Computed values

bare Cu2O(111), ordered monolayer of the carboxylic acid C8H8O2 (R-COOH → RCOO* + H*, R = benzyl, H* on a surface anion) by r2SCAN+rVV10 on rev-vdW-DF2 geometries (remark: this kind of calculation missed its lab check; a non-stoichiometric surface may be more stable; at one density or more, not every molecule is bonded to the surface; at one density or more, protons moved, so the layer isn't quite the equation's product; at one density or more, includes a rearrangement of the surface) => preferred areal density based on per-molecule energy (3.23 versus 4.84) 3.23 molecules/nm²
bare monoclinic ZrO2(001) substrate, ordered monolayer of the thiol C6H6S (R-SH → RS* + H*, R = phenyl, H* on a surface anion) by optB88-vdW on rev-vdW-DF2 geometries (remark: this kind of calculation missed its lab check) => preferred areal density based on per-molecule energy (2.48 versus 3.73) 2.48 molecules/nm²
bare anatase TiO2(101) slab, ordered monolayer of the alcohol C10H5F17O (R-OH → RO* + H*, R = 1H,1H,2H,2H-perfluorodecyl, H* on a surface anion) by rev-vdW-DF2 (remark: this kind of calculation missed its lab check; at one density or more, protons moved, so the layer isn't quite the equation's product) => surface coverage that minimizes the energy per molecule (out of 2.07, 2.58 and 3.45) 2.58 molecules/nm²
unfunctionalized RuAl(110), ordered monolayer of the carboxylic acid C13H26O2 (R-COOH → RCOO* + ½ H2, R = dodecyl) by r2SCAN+rVV10 on rev-vdW-DF2 geometries (remark: this kind of calculation missed its lab check; r2SCAN+rVV10's magnetism here may be an artefact) => surface coverage that minimizes the energy per molecule (out of 3.19, 3.99 and 5.32) 5.32 molecules/nm²
hydroxylated rutile SnO2(110), with 4.7 terminal OH and 4.7 bridging OH per nm², ordered monolayer of the silanetriol C4H12O3Si (O-H* + R-Si(OH)3 → O-Si(OH)2R* + H2O, R = butyl) by BEEF-vdW on rev-vdW-DF2 geometries (remark: this kind of calculation missed its lab check; sensitive to the slab's thickness; the silanes aren't cross-linked; at one density or more, includes a rearrangement of the surface) => preferred areal density based on per-molecule energy (3.11 versus 4.66) 3.11 molecules/nm²
bare Ag(111), ordered monolayer of the carboxylic acid C7HF5O2 (R-COOH → RCOO* + ½ H2, R = pentafluorophenyl) by BEEF-vdW on rev-vdW-DF2 geometries (remark: this kind of calculation missed its lab check) => surface coverage that minimizes the energy per molecule (out of 2.78, 3.47 and 3.97) 3.47 molecules/nm²
4H-SiC(0001) slab whose top Si atoms each carry one OH, ordered monolayer of the aminosilane C15H35NSi (O-H* + R-SiMe2(NMe2) → O-SiMe2R* + HNMe2, R = undecyl) by optB88-vdW on rev-vdW-DF2 geometries (remark: this kind of calculation missed its lab check; on the hexagonally stacked one of this polytype's two terraces; at one density or more, the reference surface relaxed to a lower form) => surface coverage that minimizes the energy per molecule (out of 2.04, 2.44 and 3.05) 2.04 molecules/nm²
bare monoclinic HfO2(001) substrate, ordered monolayer of the phosphonic acid C11H26NO3P (R-PO(OH)2 → RPO3H* + H*, R = 11-aminoundecyl, H* on a surface anion) by BEEF-vdW on rev-vdW-DF2 geometries (remark: this kind of calculation missed its lab check; at one density or more, protons moved, so the layer isn't quite the equation's product; at one density or more, includes a rearrangement of the surface) => preferred areal density based on per-molecule energy (2.53 versus 3.79) 2.53 molecules/nm²
unfunctionalized RuO2(110), ordered monolayer of the thiol C6H6S (R-SH → RS* + H*, R = phenyl, H* on a surface anion) by rev-vdW-DF2 (remark: this kind of calculation missed its lab check; r2SCAN+rVV10's magnetism here may be an artefact; at one density or more, without spin, though the layer may be magnetic) => surface coverage that minimizes the energy per molecule (out of 2.55, 3.4 and 5.1) 2.55 molecules/nm²
Pd(111) (clean surface), ordered monolayer of the amine C6H7N (R-NH2 → RNH2*, R = phenyl) by optB88-vdW on rev-vdW-DF2 geometries (remark: this kind of calculation missed its lab check; r2SCAN+rVV10's magnetism here may be an artefact; at one density or more, not every molecule is bonded to the surface; at one density or more, without spin, though the layer may be magnetic) => surface coverage that minimizes the energy per molecule (out of 3.81, 4.36 and 5.09) 3.81 molecules/nm²
Rh(111) (clean surface), ordered monolayer of the alkyne C8H6 (R-C≡CH → RCC* + ½ H2, R = phenyl) by r2SCAN+rVV10 on rev-vdW-DF2 geometries (remark: this kind of calculation missed its lab check) => surface coverage that minimizes the energy per molecule (out of 3.22, 4.02 and 4.6) 4.02 molecules/nm²
unfunctionalized TiN(100), ordered monolayer of the phosphonic acid C11H25O4P (R-PO(OH)2 → RPO3H* + ½ H2, R = 11-hydroxyundecyl) by optB88-vdW on rev-vdW-DF2 geometries (remark: this kind of calculation missed its lab check) => surface coverage that minimizes the energy per molecule (out of 3.2, 3.74 and 4.48) 4.48 molecules/nm²